Simulation summary

1. α-cristobalite SiO2(101) with 4.9 single silanols per nm², reaction Mg-O-H* + Ti(OMe)4 → Mg-O-Ti(OMe)3* + MeOH (next cycle's ligand exchange; following O-H* + MgCp2 → O-Mg(C5H5)* + CpH and then O-Mg(C5H5)* + H2O → O-Mg(OH)* + CpH; the grafted Mg is bonded to two O and one OH of the surface), 1.63 nm² cell: transition-state theory on rev-vdW-DF2//r2SCAN+rVV10 (remark: r2SCAN+rVV10 missed its lab check on barriers; the products lie above the transition state; the starting surface has a lower form) log10 of the rate constant of crossing the barrier in s⁻¹ (from the adsorbed state, 100 °C) 3.7, log10 of the rate constant of crossing the barrier in s⁻¹ (from the adsorbed state, 200 °C) 5.6, log10 of the rate constant of crossing the barrier in s⁻¹ (from the adsorbed state, 300 °C) 6.8, log10 of the rate constant of crossing the barrier in s⁻¹ (from the adsorbed state, 400 °C) 7.7
2. Ru at the symmetric Σ9 (114)[1-10] tilt GB in Ir (fcc), 0.8 solute atoms per nm²: RPBE (remark: the same calculation in r2SCAN missed its lab check; a lower structure may exist; the solute's site lies off the boundary plane) segregation energy from its most stable site in bulk Ir (negative if bound) (most stable site) 0.00 eV
3. rutile SnO2, clean (110) surface, ordered monolayer of the phosphonic acid C11H23O3P (R-PO(OH)2 → RPO3H* + H*, R = undec-10-enyl, H* on a surface anion), 2.33 molecules per nm², 1 per cell: rev-vdW-DF2 (remark: this kind of calculation missed its lab check; sensitive to the slab's thickness; protons moved, so the layer isn't quite the equation's product) monolayer thickness (from the uncoated surface's top atom to the molecules', not counting H) 8.0 Å
4. cubic BN (boron nitride) (F-43m, no. 216), carbon–sulfur defect pair (C_N–S_N), in its lowest form at each charge: DD-r2SCAN (remark: not checked against measurements) transition level above valence band (+1/0) 0.94 eV, pressure coefficient of the transition level's height above the valence band (+1/0) -1 meV/GPa, pressure coefficient of the transition level's depth below the conduction band (+1/0) 4 meV/GPa
5. reaction Ru(Me-amd)2(CO)2* → Ru(Me-amd)2(CO)* + CO* on Ru(0001) precovered with 15.7 Zn per nm², 1.59 nm² cell, Me-amd: N,N'-dimethylacetamidinate: rev-vdW-DF2 (remark: this method missed its lab check on clean surfaces' barriers; the clean surface was searched harder than the layer; it binds differently on the clean surface) energy of the transition state less that on the clean surface, both relative to the gas 5.06 eV
6. the reaction NH2N* → NHN* + H* on Rh(100): r2SCAN+rVV10//rev-vdW-DF2 (remark: the same calculation in rev-vdW-DF2 missed its lab check) activation barrier from the adsorbed reactant 0.71 eV
7. HfZrO4 (hafnium zirconate) (Pc, no. 7), carbon–titanium defect pair (C_O–Ti_Hf), polar orthorhombic phase, Hf and Zr in alternate (001) planes, charge -1, spin 1/2, on the O site with 2 Hf and 1 Zr at a mean 2.11 Å, about C1 symmetry, nucleus: O with 1 Hf at 2.02 Å, 1 Ti at 2.09 Å and 1 Zr at 2.14 Å, 2.67 Å from the atom with the most spin: HSE06 (remark: this charge is never the stable one) isotropic ¹⁷O hyperfine coupling a -10.9 MHz, axial ¹⁷O hyperfine coupling b (A∥ = a + 2b) -6.28 MHz, quadrupole coupling eQVzz/h of ¹⁷O 1.76 MHz, field-gradient asymmetry η 0.74, net spin on the atom (in its Voronoi cell) 0.038 electrons, net s spin on the atom (in its PAW sphere) 0.001 electrons
8. amorphous In-Ga-Zn oxide (In:Ga:Zn = 2:1:2), Zn atom (bonded to 4 O; 3.28 Å from the defect) at an O vacancy holding two H (charge +2; as one H on metal and a hydroxyl; the missing O was bonded to 2 In and 1 Zn; nearest metals In at 1.8 Å, Zn at 2.5 Å, Zn at 2.7 Å, In at 2.8 Å and Zn at 3.2 Å): r2SCAN (remark: not checked against measurements; a learned potential made the glass; the structure isn't a minimum in HSE06; includes a lasting rearrangement of the glass; without the cell's charged background, about 0.2 eV higher per unit of positive charge; with the core hole its sign may differ) initial-state Zn 1s binding-energy shift (relative to its element's mean in the defect-free film) 0.02 eV, initial-state Zn 1s binding-energy shift (relative to the same atom without the defect) -0.04 eV
9. 4H-SiC (P63mc), P on Si's site next to interstitial F, 4H polytype, charge +1, spin 1/2, on the quasi-cubic site of Si, about C1 symmetry, nucleus: P with 4 C at 1.77 to 1.84 Å, part of the defect, 1.77 Å from the atom with the most spin: PBEsol on HSE06 geometries (remark: this charge is never the stable one; the isotropic part lacks core polarization; in a test radical the isotropic part was over 25% off the all-electron value) isotropic ³¹P hyperfine coupling a -1.22 MHz, axial ³¹P hyperfine coupling b (A∥ = a + 2b) -2.54 MHz
10. the reaction H2* + Cl* → HCl* + H* on Sc/Si-terminated ScSi(010) (axes c < a < b): harmonic transition-state theory on optB88-vdW//rev-vdW-DF2 (remark: the same calculation in rev-vdW-DF2 missed its lab check on barriers; freeing the products takes more than this barrier; probably too high; no saddle, and the path may rise further; a reactant or product has no intact minimum) log10 of the forward rate constant in s⁻¹ (200 °C, per site at unit coverages) -7.7, log10 of the forward rate constant in s⁻¹ (300 °C, per site at unit coverages) -3.9, log10 of the forward rate constant in s⁻¹ (400 °C, per site at unit coverages) -1.3
11. amorphous phase of In-Ga-Zn-O with 1:4:1 cation stoichiometry, O atom (neighbours Ga at 1.81 Å (which has 4 O), Ga at 1.89 Å (6 O), Zn at 2.05 Å (5 O)), defect-free, quenched sample 8, 1 eV broadening, energy scale calibrated to ZnO's measured peak: r2SCAN with a full core hole (remark: not checked against measurements; a learned potential made the glass) peak cross-section of the O K-edge absorption (1st of 3 peaks) 1.22 Mb, peak cross-section of the O K-edge absorption (2nd of 3 peaks) 0.72 Mb, peak cross-section of the O K-edge absorption (3rd of 3 peaks) 0.50 Mb
12. amorphous In-Ga-O with In:Ga = 1:1, O atom (bonded to 3 In and 1 Ga at 1.92 to 2.49 Å), defect-free, quenched sample 6: LAK on r2SCAN geometries (remark: such values missed their lab check; a learned potential made the glass; the sign means little, as η is near 1) quadrupole coupling C_Q of ¹⁷O -2.30 MHz